DFT results

Q: What does PBEsol (partly with r²SCAN force constants) + T-matrix and Boltzmann transport give for Pt on Ga's site in ZnInGaO4 in R3m (ordered model, neutral, 1 unpaired electron, 1e20 defects/cm³) (remark: the same calculation in r2SCAN missed its lab check; leaves out scattering by the defect's spin or reorientation; the real, disordered material conducts heat much less well)?
A: The phonon thermal conductivity normal to the c-axis at room temperature is 16.0 W/mK and the κ_ph(300 K) along c is 12.1 W/mK.

Task: estimate the r²SCAN ΔSCF result for the Ge–Hf complex (Ge_{Al}–Hf_{Al}) in aluminum nitride (charge 0, atom: Hf with 4 N at 2.00 to 2.11 Å, part of the defect) (remark: such values missed their lab check, which had only other elements; the frozen core may make Hf's shifts 10 to 20% too large).
Answer: Hf 4f core-level shift with respect to Hf_Al in the +1 charge state -0.98 eV, initial-state contribution to the Hf 4f core-level shift relative to substitutional Hf on the Al site in charge state +1 -0.83 eV and final-state component of the Hf 4f CLS (vs. Hf_Al with q = +1) -0.15 eV

Q: What does rev-vdW-DF2 give for the sublimation 1/2 Mg2(thd)2(dmamp)2(s) → MgC17H33NO3(g) (molecular solid, P-1, 1 f.u. per primitive cell) (remark: this method missed its lab check on differences between like compounds; probably too high, as the crystal has no thermal expansion or disorder; a very soft mode may overstate the entropy and pressure)?
A: The entropy change from crystal to vapour at 298 K and a pressure of 1 bar is 266 J/(mol K).

Task: estimate the DD-PBE0 on HSE06 geometries result for the Ca–Zr complex (Ca_{Al}–Zr_{Al}) in corundum (alumina) (charge -1, spin 1/2, about C3 symmetry, nucleus: Zr with 6 O at 2.07 to 2.14 Å, part of the defect and with the most spin) (remark: hardly checked against measurements for such a metal; the orbital term is left out, and may be large; the isotropic part lacks core polarization).
Answer: axial hyperfine parameter b of ⁹¹Zr (defined by A∥ = a + 2b) -20.0 MHz

Task: estimate the r2SCAN meta-GGA result for O_{i} diffusion in orthorhombic dimolybdenum carbide in Pbcn (remark: not checked against measurements; the lowest interstitial has a host atom off its site, which may take a high barrier to reach; in the undisturbed crystal it would dissolve less, bind to vacancies more strongly and perhaps move faster; reaching this path from the most stable site may cost more).
Answer: 3D migration energy barrier E_m without zero-point correction 2.05 eV and ZPE-corrected migration barrier for 3D diffusion 2.00 eV

Q: What does DD-RSH-CAM give for Ta on Mg's site in Mg3CdTe4 in P-43m (an ordered alloy)?
A: The shortest Ta–Te separation, defect charge +3 is 2.62 Å, the off-centre displacement of the Ta atom at charge +3 is 0.02 Å, the shortest Ta–Te separation, defect charge +2 is 2.68 Å, the off-centre displacement of the Ta atom at charge +2 is 0.01 Å, the shortest Ta–Te separation, defect charge +1 is 2.73 Å and the off-centre displacement of the Ta atom at charge +1 is 0.01 Å.

Q: What does HSE06-D3(BJ)//r²SCAN+rVV10 give for the etch step (*CH2)Si(CH3)3 + H2O(g) → *CH3 + Si(CH3)3(OH)(g) (H2O breaking the last Si-C back bond) on α-cristobalite SiO2(101) with 4.9 single silanols per nm² (1.63 nm² cell)?
A: The calculated thin-slab bandgap (before the etch step, surface states included) is 6.50 eV, the vacuum-referenced highest occupied eigenvalue of the slab prior to the step is -7.78 eV, the energy of the lowest unoccupied state of the initial slab, referenced to vacuum is -1.28 eV, the calculated band gap of the thin slab at the transition state, including surface states is 6.53 eV, the calculated E_LUMO − E_HOMO of the reacted thin slab (surface states counted, any gas product removed) is 7.56 eV and the slab HOMO energy vs. vacuum after reaction, with any gas-phase product removed is -8.83 eV.

Q: What does r2SCAN meta-GGA give for the Si–H complex (Si_{La}–H_{i}) in hexagonal lanthanum oxide in P-3m1 (charge 0, Cs symmetry, local vibrational mode: the 2nd highest of 7)?
A: The fractional contribution of the defect's hydrogen atom to the kinetic energy of the mode is 0.84, the fractional contribution of the defect's silicon atom to the kinetic energy of the mode is 0.05, the normalized kinetic energy distribution (KED) weight in the mode for a neighboring O atom 1.65 Å away from the defect's Si is 0.04 and the vibration angle of the defect's H atom with respect to the c-axis is 46 deg.

Q: What does HSE06-D3(BJ)//r²SCAN+rVV10 give for the ligand transfer F* + B(CH3)3 → CH3* + BF(CH3)2, which hands CH3 to a top Al atom (originally bonded to 5 F) on α-AlF3(11-20) (1.39 nm² cell) (remark: r2SCAN+rVV10 missed its lab check on barriers)?
A: The E_a from the adsorbed state is 0.39 eV, the saddle-point energy relative to the separated reactants is -0.19 eV and the reverse activation barrier relative to the adsorbed products is 0.23 eV.

Q: What does harmonic transition-state theory on optB88-vdW//rev-vdW-DF2 give for the reaction Ni(iPr-dad)2* → Ni(CH3CH(CH3)NCHCHNC(CH3)CH3)(iPr-dad)* + H* on Ni/Si-terminated NiSi(010) (axes b < a < c) (iPr-dad: 1,4-diisopropyl-1,4-diazabutadiene) (remark: the same calculation in rev-vdW-DF2 missed its lab check on barriers)?
A: The log10 of the rate constant of the forward reaction in s⁻¹ at 200 °C is 3.0, the log10 of the rate constant of the forward reaction in s⁻¹ at 300 °C is 4.8, the log10 of the rate constant of the forward reaction in s⁻¹ at 400 °C is 6.1, the lg(k_rev/s⁻¹) at 300 °C, site-normalised, unit coverages is -2.4 and the log10 of the fraction of gas-phase collisions with the surface that lead to reaction at 300 °C is 0.0.

Task: estimate the r²SCAN molecular dynamics result for the recoil ejection of Al from the surface of initially bare Al(100), then modified (added F: 0.8 per nm²) (kick along the outward normal to the Al atom, which has 8 Al-Al and 1 Al-F bonds to the surface and lies 1.16 Å below the highest atom, 1.27 nm² cell at 0 K, one trajectory after a recoil of 4.996 eV).
Answer: increase in potential energy at t = 81.45 fs 3.31 eV, increase in potential energy at t = 102.83 fs 3.76 eV and increase in potential energy at t = 125.72 fs 4.01 eV

Task: estimate the HSE06 on r²SCAN+rVV10 geometries result for ZrO2 (monoclinic, P21/c) with Al on 12.5% of the cation sites, charge-balancing vacancies on 3.12% of the O sites and the dopants occupying adjacent cation planes in turn, normal to the polar phase's a axis (σ = 0, Zr28Al4O62 supercell) (remark: not checked against measurements; the polar phase is strongly distorted).
Answer: highest occupied level relative to that of the polar Pca2_1 phase, aligned at the anions 0.02 eV and conduction band minimum relative to that of the polar Pca21 phase (aligned at the anions) -0.11 eV